{"formula": "(110) RuNiCuAl2 surface", "sg": "I4mm", "case": "6.3 Å thick", "xc": "HSE06 hybrid DFT", "remark": "doubtful: it includes the strain energy of another functional's geometry", "surface energy [J/m²]": 2.01}
{"formula": "MgCd2S3", "case": "film with its surfaces parallel to the (10-10) planes, ~10 Å thick ({211} of the parent cubic lattice)", "xc": "mTASK", "ionization potential [eV]": 4.98}
{"formula": "In7GaSe6S2", "sg": "P3m1", "case": "Pb substituting for In (site 2 of 7), 1 in 21", "xc": "HSE06+D3(BJ)", "remark": "doubtful: it includes the strain energy of another functional's geometry", "substitution energy [eV]": 1.65}
{"formula": "Ti3SiGe2", "sg": "P63/mmc", "case": "niobium atom occupying a titanium lattice site (Nb_{Ti}) (next to 6 Ge), 1 out of 18", "xc": "r2SCAN meta-GGA", "density of states within about 0.4 eV of the Fermi level [states/eV per atom]": 0.371}
{"formula": "La5Zn2Te", "sg": "I4/mcm", "case": "neutral Te interstitial, 32-atom cell", "xc": "HISS", "density of states within about 0.4 eV of the Fermi level [states/eV per atom]": 0.702}
{"formula": "Hf5Zn", "sg": "P4/mmm", "xc": "HSE06 hybrid DFT", "density of states within about 0.4 eV of the Fermi level [states/eV per atom]": 0.787}
{"formula": "(100) ZrCuGeAs surface", "sg": "P4/nmm", "case": "9.2 Å thick", "xc": "DFT-LDA", "density of states within about 0.2 eV of the Fermi level [states/eV per atom]": 0.417}
{"formula": "hexagonal Sb2Te", "sg": "P-3m1", "case": "Co substituting for Sb (site 3 of 3), 1 in 24", "xc": "MS-PBEl", "density of states within about 0.4 eV of the Fermi level [states/eV per atom]": 0.304}
{"formula": "ordered In0.4Ga0.4Al0.2N", "sg": "Cm", "case": "neutral oxygen interstitial (O_{i}), simulation box of 30 atoms", "xc": "r2SCAN meta-GGA", "largest shift of a host atom [Å]": 0.676}
{"formula": "YZrBi", "sg": "I4/mmm", "xc": "SevenNet-0 (machine-learned potential)", "bulk modulus [GPa]": 59}
{"formula": "(0001) Bi2S3 surface", "sg": "R-3c", "case": "6.2 Å thick", "xc": "r2SCAN+D4", "electron affinity [eV]": 3.62}
{"formula": "(110) Rh2CoAl surface", "sg": "Fm-3m", "case": "6.3 Å thick", "xc": "SevenNet-l3i5 (machine-learned potential)", "surface energy [J/m²]": 1.94}
{"formula": "ordered K0.8Na0.2At", "sg": "R-3m", "xc": "r2SCAN+rVV10", "volume [Å³ per atom]": 44.0}
{"formula": "Ti3WSi4", "sg": "Pmmm", "xc": "r2SCAN meta-GGA", "lattice constant a [Å]": 3.516, "lattice constant b [Å]": 4.384, "lattice constant c [Å]": 7.491, "density [g/cm³]": 6.326, "mean distance to the nearest neighbour [Å]": 2.565, "mean distance from W to its 12 nearest neighbours [Å]": 2.754}
{"formula": "Sc3Pd2Al3Si", "sg": "P31m", "case": "neutral palladium-on-scandium antisite (Pd_{Sc}), simulation box of 54 atoms", "xc": "DFT (PBEsol)", "density of states within about 0.4 eV of the Fermi level [states/eV per atom]": 0.461}
{"formula": "Rb2LiCrI6", "sg": "P-3m1", "xc": "DFT (PBEsol)", "energy of formation [eV per atom]": -1.18}
{"formula": "Hf4Mn3Ir", "sg": "Pmmm", "xc": "DFT (PBEsol)", "density of states within about 0.4 eV of the Fermi level [states/eV per atom]": 0.959, "spin polarisation near the Fermi level [%]": -34.35, "shear modulus (Hill average) [GPa]": 77.74, "Young's modulus (Hill average) [GPa]": 204.8, "largest spin moment on one atom [μB]": 0.536, "Poisson's ratio (Hill average)": 0.318}
{"formula": "Ca2AgCu4As3", "sg": "C222", "xc": "optPBE-vdW", "density of states within about 0.4 eV of the Fermi level [states/eV per atom]": 0.301}
{"formula": "Cr6AlP", "sg": "Pm-3", "case": "iron atom occupying a chromium lattice site (Fe_{Cr}), 1 out of 24", "xc": "PET-OMat-S (machine-learned potential)", "substitution energy [eV]": 0.34}
{"formula": "TiAl3-type TaPd3", "case": "arsenic atom occupying a tantalum lattice site (As_{Ta}), 1 out of 9", "xc": "r2SCAN meta-GGA", "substitution energy [eV]": 1.14}
{"formula": "ZrPt3Se5Te3", "sg": "P3m1", "case": "neutral selenium vacancy (V_{Se}) (site 1 of 5), simulation box of 36 atoms", "xc": "r2SCAN+rVV10", "remark": "doubtful: the result may have an error that comes from the set-up or the analysis", "mean outward shift of the defect site's first shell of neighbours [Å]": 0.067}
{"formula": "Y2GeSb", "sg": "Cmcm", "case": "(001) surface, 8.2 Å film", "xc": "r2SCAN meta-GGA", "work function [eV]": 3.50}
{"formula": "Sr4NiO6", "sg": "R-3c", "case": "neutral nickel vacancy (V_{Ni}), simulation box of 44 atoms", "xc": "DFT (PBEsol)", "theoretical widest gap near the Fermi level [eV]": 1.059, "theoretical gap between filled and empty levels [eV]": 0.000}
{"formula": "RhClI2", "sg": "C2/m", "xc": "PET-MAD-S 1.6+D3(BJ) (machine-learned potential)", "energy of formation [eV per atom]": -0.72}